| Formula | Space group | System | Theory | Remark | Result |
|---|---|---|---|---|---|
| ordered Cd₀.₂₅Zn₀.₇₅Te | Cm | at 12 GPa | DFT (PBE) | doubtful | mean distance from the Te site to its 4 nearest neighbours 2.617 Å |
| ordered AlAs₀.₅Sb₀.₅ | R3m | -1.5% biaxial strain in the (0001) plane | PET-OMat-S (machine-learned potential) | - | volume 26 Å³ per atom |